DFT results

Q: What does mBEEF give for intermetallic IrPt2AgAl4 (space group Pmmm, orthorhombic)?
A: The N(E) within ~0.2 eV of E_F is 0.351 states/eV per atom.